Computed values

Compound	Case	Method	Remark	Smallest bond length between H of the adsorbate and Mo of the surface [angstrom]
atomic H adsorbed on Mo(321) precovered with 5.4 C per nm²	1.11 nm² cell	rev-vdW-DF2	the surface itself rearranges; the layer rearranges into a lower form than its reference; the layer has a lower arrangement that the search missed	1.89